Computed values

At the DD-r2SCAN level, the copper-calcium pair ($\mathrm{Cu_{i}}$–$\mathrm{Ca_{Hf}}$) in monoclinic HfO$_2$ (P2$_1$/c) (in its lowest form at each charge) (remark: not checked against measurements) shows an algebraically smallest eigenvalue of P$_{ij}$, the elastic dipole tensor, in the +1 charge state with E$_F$ at the valence-band edge (positive if the crystal expands) of 8.9 eV, an elastic dipole P$_{mid}$ (intermediate eigenvalue, positive for outward expansion of the crystal), charge +1, E$_F$ = VBM of 14.7 eV and an elastic dipole tensor, max. principal value (q = +1, E$_F$ at VBM, > 0 for expansion) of 20.8 eV.

At the DFT (r2SCAN) level, the nitrogen-aluminum pair ($\mathrm{N_{Ge}}$–$\mathrm{Al_{Ge}}$) in diamond-cubic Ge (Fd-3m) (in its lowest form at each charge) shows an algebraically smallest eigenvalue of P$_{ij}$, the elastic dipole tensor, in the -2 charge state with E$_F$ at the valence-band edge (positive if the crystal expands) of -14.5 eV, an elastic dipole P$_{mid}$ (intermediate eigenvalue, positive for outward expansion of the crystal), charge -2, E$_F$ = VBM of -13.9 eV and an elastic dipole tensor, max. principal value (q = -2, E$_F$ at VBM, > 0 for expansion) of 4.6 eV.

According to DFT (r2SCAN), the hydrogen-sulfur pair ($\mathrm{H_{i}}$–$\mathrm{S_{P}}$) in cubic GaP (in its lowest form at each charge) (remark: the pair may not be bound; not checked against measurements) has an algebraically smallest eigenvalue of P$_{ij}$, the elastic dipole tensor, in the +2 charge state with E$_F$ at the valence-band edge (positive if the crystal expands) of 6.4 eV, an elastic dipole P$_{mid}$ (intermediate eigenvalue, positive for outward expansion of the crystal), charge +2, E$_F$ = VBM of 6.9 eV and an elastic dipole tensor, max. principal value (q = +2, E$_F$ at VBM, > 0 for expansion) of 11.4 eV.

At the DFT (r2SCAN) level, an interstitial palladium atom in sinoite (Si$_2$N$_2$O) (in the lowest form on its migration path) (remark: not checked against measurements) shows a lowest principal elastic dipole moment at charge 0 (positive sign: defect expands the lattice) of 2.1 eV, an intermediate principal elastic dipole component, charge 0 (sign convention: positive = expansive) of 2.3 eV and a maximum eigenvalue of the elastic dipole tensor P$_{ij}$ for q = 0 (positive = expansive) of 4.6 eV.

According to DFT (r2SCAN), the germanium-boron pair ($\mathrm{Ge_{Si}}$–$\mathrm{B_{C}}$) in 4H-SiC (P6$_3$mc) (in its lowest form at each charge) (remark: not checked against measurements) has an algebraically smallest eigenvalue of P$_{ij}$, the elastic dipole tensor, in the -1 charge state with E$_F$ at the valence-band edge (positive if the crystal expands) of 9.6 eV, an elastic dipole P$_{mid}$ (intermediate eigenvalue, positive for outward expansion of the crystal), charge -1, E$_F$ = VBM of 10.2 eV and an elastic dipole tensor, max. principal value (q = -1, E$_F$ at VBM, > 0 for expansion) of 14.3 eV.

According to DD-r2SCAN, Ge on Si's site next to Mg on Si's site in alpha-quartz SiO2 (P3221) (in its lowest form at each charge) (remark: the supercell may bias an open shell's anisotropy; not checked against measurements) has an algebraically smallest eigenvalue of P$_{ij}$, the elastic dipole tensor, in the -1 charge state with E$_F$ at the valence-band edge (positive if the crystal expands) of 0.6 eV, an elastic dipole P$_{mid}$ (intermediate eigenvalue, positive for outward expansion of the crystal), charge -1, E$_F$ = VBM of 2.7 eV and an elastic dipole tensor, max. principal value (q = -1, E$_F$ at VBM, > 0 for expansion) of 8.6 eV.

At the hybrid DFT (HSE06) level, the zirconium-beryllium pair ($\mathrm{Zr_{Al}}$–$\mathrm{Be_{Al}}$) in wurtzite AlN (in its lowest form at each charge) (remark: not checked against measurements) shows a lowest principal elastic dipole moment at charge 0 (positive sign: defect expands the lattice) of -0.5 eV, an intermediate principal elastic dipole component, charge 0 (sign convention: positive = expansive) of 7.2 eV and a maximum eigenvalue of the elastic dipole tensor P$_{ij}$ for q = 0 (positive = expansive) of 7.7 eV.

At the DFT (r2SCAN) level, the gallium-arsenic pair ($\mathrm{Ga_{i}}$–$\mathrm{As_{N}}$) in alpha-GaN (in its lowest form at each charge) (remark: not checked against measurements) shows an algebraically smallest eigenvalue of P$_{ij}$, the elastic dipole tensor, in the +3 charge state with E$_F$ at the valence-band edge (positive if the crystal expands) of 33.9 eV, an elastic dipole P$_{mid}$ (intermediate eigenvalue, positive for outward expansion of the crystal), charge +3, E$_F$ = VBM of 42.1 eV and an elastic dipole tensor, max. principal value (q = +3, E$_F$ at VBM, > 0 for expansion) of 43.0 eV.

According to DD-r2SCAN, the hydrogen-zirconium pair ($\mathrm{H_{i}}$–$\mathrm{Zr_{Ga}}$) in β-Ga$_2$O$_3$ (in its lowest form at each charge) (remark: the pair may not be bound; not checked against measurements) has an algebraically smallest eigenvalue of P$_{ij}$, the elastic dipole tensor, in the +2 charge state with E$_F$ at the valence-band edge (positive if the crystal expands) of 12.6 eV, an elastic dipole P$_{mid}$ (intermediate eigenvalue, positive for outward expansion of the crystal), charge +2, E$_F$ = VBM of 15.0 eV and an elastic dipole tensor, max. principal value (q = +2, E$_F$ at VBM, > 0 for expansion) of 16.3 eV.

According to DD-r2SCAN, the gold-aluminum pair ($\mathrm{Au_{Si}}$–$\mathrm{Al_{Si}}$) in diamond cubic Si (in its lowest form at each charge) (remark: the spin is unsure) has a lowest principal elastic dipole moment at charge 0 (positive sign: defect expands the lattice) of -2.1 eV, an intermediate principal elastic dipole component, charge 0 (sign convention: positive = expansive) of 8.1 eV and a maximum eigenvalue of the elastic dipole tensor P$_{ij}$ for q = 0 (positive = expansive) of 8.1 eV.